crystal & system & functional & harmonic frequency of the highest-energy normal mode [cm-1] \\
\hline
[Cr(OH)(H2O)5]2+ (solvent: water) & octahedral coordination, spin quartet & B3LYP-D4/C-PCM with no outer waters & 3804 \\
[Cr(NH3)3(OH)(H2O)2]2+ (solvent: water) & octahedral coordination, spin quartet & B3LYP-D4/C-PCM with no outer waters & 3810 \\
[Co(C6H5O3)(H2O)4]⁺(aq) & octahedral, quartet, ligand bound by 1 carbonyl O and 1 phenolic O; ligand, in any protonation state: maltolate & B3LYP-D4/C-PCM with no outer waters & 3830 \\
aqueous [NbO(C5H7O2)(OH)2(H2O)] & distorted octahedral, singlet, ligand bound by 2 carbonyl O; ligand, in any protonation state: acetylacetonate & B3LYP-D4/C-PCM with no outer waters & 3828 \\
MoO3(H2SiO4)²⁻ (aq) & tetrahedral, singlet, ligand bound by 1 O, protonated at O ×2; ligand, in any protonation state: silicate & B3LYP-D4/C-PCM with no outer waters & 3824 \\
aqueous [VCl(OH)2(H2O)3] complex & octahedral coordination, spin triplet & B3LYP-D4/C-PCM with no outer waters & 3832 \\
[Ru(OH)3(H2O)3]⁺(aq) & octahedral coordination, spin triplet & B3LYP-D4/C-PCM with no outer waters & 3795 \\
[AlF6]3− in water & singlet with an octahedral ligand arrangement & B3LYP-D4/C-PCM with no outer waters & 512 \\